First-principles data

| compound | system | method | remark | stable charge with the Fermi level at the VBM of β-Ga2O3 [e] | stable charge state at E_F = CBM of β-Ga2O3 [e] |
|---|---|---|---|---|---|
| W on Ga's site with added H near the interface of amorphous Al2O3 on β-Ga2O3(-201) | 7.0 Å on the β-Ga2O3 side of interface 1 | HISS | one site in one model; shallow levels aren't counted; the passivant doesn't stay bonded at the defect; its depth differs with its charge | 4 | 0.00 |
| V_O near the a-SiO2/β-Ga2O3(010) interface | a-SiO2 side, 4.3 Å from interface 1, site with 2 Si nearest neighbors | r2SCAN | one site in one model; shallow levels aren't counted; a nearby site is lower; a lower state of another sort isn't counted | 2 | 0.00 |